Computed values

## CH3CH(CH2)CH3 adlayer on Al-terminated Ni2Al3(10-11), 1.21 nm² surface supercell
optB88-vdW//rev-vdW-DF2 results
remark: not checked against measurements; a forced packing, past saturation
mean formation energy per adsorbate (5.8 per nm², against CH4(g) and H2(g)): 2.32 eV
mean formation energy per adsorbate (6.6 per nm², against CH4(g) and H2(g)): 2.92 eV
mean formation energy per adsorbate (8.3 per nm², against CH4(g) and H2(g)): 4.81 eV

## rutile cell of 8 TiO2 formula units with 2 Ti replaced with Y and 1 O atom removed, most stable configuration found, (101)-oriented film pseudomorphic on RuO2, P1 symmetry
r2SCAN+rVV10 results
remark: not checked against measurements; the rutile cell is partly reconstructed; the film keeps a shear from its dopants' order
strain imposed on the film's plane through the basal lattice constant (positive if tensile): -5.73 %
strain imposed on the film's plane through lattice constant c (positive if tensile): -0.98 %

## interstitial F in amorphous Ga-Zn oxide (Ga:Zn = 2:1), at a site where it rests at charge -1 as a fluoride ion, with F bonded to Zn at 1.87 Å, Zn at 2.02 Å, Fermi level at the conduction band minimum, against ½F2
r2SCAN results
remark: a learned potential made the glass; not checked against measurements; one site in one model; includes a lasting rearrangement of the glass
formation energy (charge -1): -4.28 eV

## α-quartz SiO2(10-10) carrying 7.6 nm⁻² of vicinal silanols, O atom (bonded to O and Si of the surface) of reacted atomic O (turned into HO2 (with OH from the slab, on Si)), adsorbed at an areal density of 0.76/nm²
r2SCAN+rVV10 results
remark: other products may be lower
bond length O-O (to the surface): 1.46 Å
bond length O-Si (to the surface): 1.65 Å
height above the adsorbate-free surface's top heavy atom: 0.0 Å

## ruthenium monosilicide (RuSi) in Pm-3m, randomly distributed substitutional F on Ru sites, mean over directions with stationary atoms, defect-to-lattice-site ratio 6.1:100, or 12% of the ruthenium positions
r2SCAN + Kubo-Greenwood on PBEsol geometries results
remark: many defects may have changed form on relaxing
residual resistivity: 82.5 μΩ cm
residual resistivity per defect concentration: 13 μΩ cm per % of sites

## a-GaZnO (Ga:Zn = 1:2), O atom (bonded to 1 Ga and 2 Zn; 3.36 Å from the defect) at an O vacancy with one H 3.9 Å away (charge -1; as H on metal; the missing O was bonded to 4 Zn; the metals nearest to the vacant site are Zn at 1.6 Å, Zn at 1.8 Å, Zn at 1.9 Å, Zn at 2.1 Å and Zn at 2.9 Å)
r2SCAN results
remark: not checked against measurements; a learned potential made the glass; it may ionize in a larger cell; metals trap two of the electrons, and in HSE06 such forms are almost never as stable as charge +1; without the cell's charged background, about 0.2 eV higher per unit of positive charge; with the core hole its sign may differ
initial-state O 1s binding-energy shift (relative to its element's mean in the defect-free film): -0.29 eV
initial-state O 1s binding-energy shift (relative to the same atom without the defect): 0.20 eV

## interstitial H near the interface of amorphous La2O3 on amorphous HfO2, 6.3 Å into the amorphous La2O3 from interface 2, bonded to 1 O at charge +1, bonded to 4 La at charge -1
TASK results
remark: one site in one model; a metastable level in HSE06; the H stays a proton, with its electrons on the stack's own atoms; its depth differs with its charge; the same calculation in HSE06 missed its lab check
transition level above valence band of amorphous La2O3 (0/-1): 0.96 eV

## clean Ti(0001) single-crystal surface, ordered monolayer of the phosphonic acid C10H6F17O3P (R-PO(OH)2 → RPO3H* + ½ H2, R = 1H,1H,2H,2H-perfluorodecyl)
BEEF-vdW on rev-vdW-DF2 geometries results
remark: this kind of calculation missed its lab check; r2SCAN+rVV10's magnetism here may be an artefact; at one density or more, a packing with broken molecules is lower, so the layer may not last; at one density or more, without spin, though the layer may be magnetic; at one density or more, a packing that reacted further is lower, so the layer may not last
packing density with the lowest energy per molecule (out of 2.25, 2.69 and 3.37): 2.25 molecules/nm²

## gaseous CrI3, name: chromium triiodide
G0W0@ωB97X-D3(BJ)//ωB97X-D3(BJ) results
remark: not checked against measurements
binding energy of occupied level 13 (counted from the highest, with levels of like energy grouped): 21.0 eV
binding energy of occupied level 14 (counted from the highest, with levels of like energy grouped): 21.3 eV

## Al6Re in Cmcm, 0.2 at.% excess Al
RPBE + transition-state theory with r2SCAN vibrations results
remark: the same calculation in r2SCAN missed its lab check on diffusion in compounds; a lower path may exist; may not be converged with the cell's size
Arrhenius activation energy at 300 °C of the net-transport (not tracer) diffusivity of whole formula units (along b): 4.01 eV
log10 of the net-transport (not tracer) diffusivity of whole formula units in cm²/s at 100 °C (along b): -55.7
log10 of the net-transport (not tracer) diffusivity of whole formula units in cm²/s at 300 °C (along b): -36.8
log10 of the net-transport (not tracer) diffusivity of whole formula units in cm²/s at 400 °C (along b): -31.6

## monoclinic HfO2(010) between Pt(111) electrodes, added Si atom (bonded to 5 O at 1.68 to 1.79 Å; 3.2 Å into the monoclinic HfO2(010) from the electrode's outer plane) at Si on Hf's site (3.2 Å into the monoclinic HfO2(010) from the electrode's outer plane) in a stack
r2SCAN results
remark: one small model of the interface; atoms move off their sites
Bader charge of Si (ground state): 3.32 e
gain of electrons on the atom with a core hole (in the bands within about 1 eV of the Fermi level): 0.00

## La:Hf0.5Zr0.5O2 in the antipolar Pbca phase, 12.5 cation% La, with compensating V_O on 3.12% of O sites, Hf14Zr14La4O62 SQS supercell, one configuration, matched to the polar phase's (001) plane at 0% biaxial strain, own lowest-energy orientation
r2SCAN+rVV10 results
remark: not checked against measurements
calculated band gap (counting any defect levels): 4.21 eV

## beryllium-doped wurtzite ZnO (8.33% of cation sites), (0001)-oriented film at +2% biaxial strain, single Zn44Be4O48 special quasirandom structure, lowest unconstrained polarization-switching path found for 48 formula units
LDA results
remark: not checked against measurements
switching barrier: 55.2 meV per formula unit

## hydrogen interstitial defect in a-In-W-O, In/W = 14/1, 156-atom supercell, sample 5
HSE06 (relaxed in HSE06) + transition-state theory with r2SCAN prefactors results
remark: a learned potential made the glass; the activation energy is too high, to judge by measurements on In-Ga-Zn oxides
activation energy of the defect's diffusivity (charge +1, 100 to 400 °C): 1.38 eV
log10 of the diffusivity's Arrhenius prefactor in cm²/s (charge +1, 100 to 400 °C): -0.8

## Pd/Cu(100), single adatom at a close-packed step
transition-state theory on RPBE with r2SCAN+rVV10's prefactor results
remark: the same calculation in r2SCAN+rVV10 missed its lab check on barriers
rate per path of hopping on the terrace (25 °C): 41 s⁻¹
rate per path of hopping on the terrace (100 °C): 6300 s⁻¹
rate per path of hopping on the terrace (250 °C): 1.9e+06 s⁻¹
rate per path of hopping on the terrace (400 °C): 4.7e+07 s⁻¹

## freestanding (101)-oriented tetragonal ZrO2 (P42/nmc) thin film with a thickness of 6 cation layers, indexed on a 3.6 × 3.6 × 5.2 Å cell, with 2 H2O taken up on each face, doped with 1 Sr for Zr and 1 O vacancy per 45 Å² cell, dopants in the second cation layer
one-shot HSE06 on r2SCAN+rVV10 orbitals and geometries results
remark: not checked against measurements; includes a lasting rearrangement of the host; sensitive to the arrangement of H; the k-mesh can miss a band edge
ionisation energy (face near the dopants): 6.85 eV
ionisation energy (far face): 7.71 eV
electron affinity (face near the dopants): 1.53 eV
electron affinity (far face): 2.38 eV
calculated band gap (counting any surface states): 5.33 eV